InGaZnO4 in the amorphous state, Ga atom (bonded to 4 O; 3.80 Å from the defect) at an O vacancy (charge 0; the missing O was bonded to 2 In and 1 Zn; nearest metals Zn at 1.7 Å, In at 1.8 Å, In at 2.2 Å, Zn at 2.7 Å and Zn at 3.1 Å) by r²SCAN (remark: such values missed their lab check; a learned potential made the glass) → quadrupole coupling C_Q of ⁷¹Ga 14.0 MHz, field-gradient asymmetry η 0.76